Calculations on F interstitial in amorphous Ga-Zn-O (Ga:Zn = 1:2) (at a site where it rests at charge -1 as a fluoride ion, with F bonded to Ga at 2.01 Å, Ga at 2.11 Å, Zn at 2.28 Å, Fermi level at the conduction band minimum, against ½F2) with HSE06 (remark: a learned potential made the glass; not checked against measurements; one site in one model) yield a charged-state formation energy (q = -1) of -2.83 eV.
Calculations on a peroxide defect formed by hole self-trapping (charge state +2) in a-InGaZnO4 (cooling rate 3 K/ps) (on atoms within a few Å of an O site at the top of the valence band, originally bonded to Ga at 1.86 Å, Zn at 2.01 Å, Ga at 2.08 Å, Zn at 2.16 Å, Fermi level at the conduction band minimum, against the perfect film) with HISS (remark: a learned potential made the glass; not checked against measurements, and a related check on crystals missed; one site in one model; includes a lasting rearrangement of the glass) yield a charged-state formation energy (q = +2) of 4.67 eV.
Calculations on MoCp(CO) adsorbed on Mo(110) with rev-vdW-DF2 (remark: this method missed its lab check; close to its periodic image, so may depend on the cell's size) yield a ΔEf [Mo(s), CH4(g), H2O(g), H2(g) reference] of 4.87 eV.
With r²SCAN, we obtain for one N atom replacing one O atom in amorphous In-Ga oxide (In:Ga atomic ratio 1:2) (at an O site originally bonded to Ga at 1.88 Å, Ga at 1.91 Å, Ga at 1.95 Å, Fermi level at the conduction band minimum, against ½N2 and ½O2) (remark: a learned potential made the glass; not checked against measurements, and a related check on crystals missed; one site in one model) a charged-state formation energy (q = +1) of 5.28 eV and a charged-state formation energy (q = -1) of 3.49 eV.
Calculations on Mo((CH3)3CN)(N(CH3)2)2 adsorbed on Mo/N-terminated β-Mo2N(001) with optB88-vdW//rev-vdW-DF2 (remark: the same calculation in rev-vdW-DF2 missed its lab check) yield a ΔEf [Mo(s), CH4(g), NH3(g), H2(g) reference] of 3.22 eV.
Calculations on the CH3N(CH)CH2 adsorbate on Ni(111) with rev-vdW-DF2 (remark: this method missed its lab check) yield a formation energy relative to CH4(g), NH3(g) and H2(g) of 2.95 eV.
With PBEsol on r2SCAN geometries, we obtain for the neutral V_Si defect in cubic CoSi2 in Fm-3m, no. 225 (remark: not checked against measurements) a formation energy relative to bulk Si of 2.58 eV.
With DD-PBE0, we obtain for O_i in a-In-Ga-Zn-O (In:Ga:Zn = 5:1:6) (at a site where it rests at charge 0 as a peroxide ion, with O bonded to Zn at 2.04 Å, In at 2.22 Å, and O bonded to In at 2.36 Å, In at 2.44 Å, In at 2.47 Å, Fermi level at the conduction band minimum, against ½O2) (remark: a learned potential made the glass; not checked against measurements, and a related check on crystals missed; one site in one model) a charged-state formation energy (q = 0) of 0.81 eV.
Calculations on Hf(HI)(NH)I3 on Hf/N-terminated HfN(100) with RPBE//rev-vdW-DF2 (remark: the same calculation in rev-vdW-DF2 missed its lab check; the program warned about an electronic state; some starts fell apart, so it may be short-lived) yield a ΔEf [Hf(s), HI(g), NH3(g), H2(g) reference] of -7.13 eV.
With HISS, we obtain for oxygen vacancy near the Al2O3/GaN(0001) interface (2.9 Å into the amorphous Al2O3 from interface 2, the N face, (000-1), of GaN against Al2O3, at a site bonded to 3 Al, Fermi level at the VBM of GaN, against O2 molecules) (remark: one site in one model; includes a wider rearrangement of the stack; a lower structure may be missing; not checked against measurements) a ΔHf (q = +2) of 2.05 eV.
With DD-PBE0, we obtain for F interstitial in amorphous Ga2O3 (at a site where it rests at charge -1 as a fluoride ion, with F bonded to Ga at 1.95 Å, Ga at 2.00 Å, Fermi level at the conduction band minimum, against ½F2) (remark: a learned potential made the glass; not checked against measurements; one site in one model; includes a lasting rearrangement of the glass) a charged-state formation energy (q = -1) of -4.14 eV.
Calculations on extra O atom at an interstitial site near the amorphous Al2O3/amorphous InGaZn4O7 interface (5.4 Å into the amorphous Al2O3 from interface 2, bonded to 1 O at charge +2, bonded to 4 Al at charge -2, Fermi level at the VBM of amorphous InGaZn4O7, against O2 molecules) with HISS (remark: one site in one model; its depth differs with its charge; not checked against measurements) yield a ΔHf (q = -1) of 4.20 eV.
With optB88-vdW//rev-vdW-DF2, we obtain for RuO3(OH) adsorbate on Ru/Si-terminated RuSi(110) in the CsCl structure (remark: the same calculation in rev-vdW-DF2 missed its lab check) a formation energy relative to Ru(s), H2O(g) and H2(g) of 0.20 eV.
With r2SCAN+rVV10//rev-vdW-DF2, we obtain for Sc(Me-amd)Cp adsorbed on Al/Sc-terminated Al3Sc(111) (Me-amd: N,N'-dimethylacetamidinate) (remark: the same calculation in rev-vdW-DF2 missed its lab check) a ΔEf [Sc(s), CH4(g), NH3(g), H2(g) reference] of 6.77 eV.
With rev-vdW-DF2, we obtain for Ru(C2H5)Cl3 adsorbed on Ru(0001) (remark: this method missed its lab check) a ΔEf [Ru(s), CH4(g), HCl(g), H2(g) reference] of -2.06 eV.
Calculations on the CH3O adsorbate on Co(0001) with optB88-vdW//rev-vdW-DF2 (remark: the same calculation in rev-vdW-DF2 missed its lab check) yield a formation energy relative to CH4(g), H2O(g) and H2(g) of 0.26 eV.
With rev-vdW-DF2, we obtain for RuH(PF3) surface species on a RuAl(100) slab with aluminum termination (remark: this method missed its lab check) a ΔEf [Ru(s), HF(g), PH3(g), H2(g) reference] of -2.43 eV.
With HSE06, we obtain for a single H trapped at an O vacancy in amorphous In–Ga–O with an In:Ga cation ratio of 3:1 (mean over sites, Fermi level at the conduction band minimum, against ½O2 and ½H2) (remark: a learned potential made the glass; not checked against measurements; some of its traps are shallow in r2SCAN, and may ionise in a larger cell) a charged-state formation energy (q = -1) of 4.93 eV.
Calculations on Ti(CH3CH(CH2)CH3)(CH3)Cl2 adsorbed on Al-terminated Al3Ti(110) with optB88-vdW//rev-vdW-DF2 (remark: the same calculation in rev-vdW-DF2 missed its lab check) yield a ΔEf [Ti(s), CH4(g), HCl(g), H2(g) reference] of -1.56 eV.
With HSE06, we obtain for N on O's site in amorphous In-Zn oxide (In:Zn = 1:1) (at an O site originally bonded to In at 2.08 Å, In at 2.09 Å, In at 2.26 Å, In at 2.33 Å, Fermi level at the conduction band minimum, against ½N2 and ½O2) (remark: a learned potential made the glass; not checked against measurements, and a related check on crystals missed; one site in one model; includes a lasting rearrangement of the glass) a charged-state formation energy (q = -1) of 4.52 eV.
Calculations on the neutral V_Hf defect in hexagonal HfB2 in P6/mmm, no. 191 with RPBE on r2SCAN geometries (remark: not checked against measurements; may not be converged with the cell's size) yield a formation energy relative to bulk Hf of 4.33 eV.
With DD-PBE0, we obtain for an interstitial O2 molecule in amorphous In-Ga-Zn oxide (In:Ga:Zn = 3:1:2) (at a site beside a void where it rests at charge 0 as a triplet O2 molecule, with O bonded to In at 2.64 Å, and O bonded to In at 2.53 Å, In at 2.59 Å, Fermi level at the conduction band minimum, against O2 gas) (remark: a learned potential made the glass; not checked against measurements, and a related check on crystals missed; without dispersion; one site in one model) a charged-state formation energy (q = 0) of 2.11 eV, a charged-state formation energy (q = -1) of 0.66 eV and a charged-state formation energy (q = -2) of -0.62 eV.
With RPBE//rev-vdW-DF2, we obtain for CH3C(CH2)(CH3)N adsorbed on N-terminated ε-TaN(10-11) (remark: the same calculation in rev-vdW-DF2 missed its lab check) a formation energy relative to CH4(g), NH3(g) and H2(g) of 2.92 eV.
With RPBE//rev-vdW-DF2, we obtain for Ti(CH3NCH2)(N(CH3)2) adsorbate on the N/Ti-terminated (100) surface of TiN (remark: the same calculation in rev-vdW-DF2 missed its lab check) a ΔEf [Ti(s), CH4(g), NH3(g), H2(g) reference] of 4.56 eV.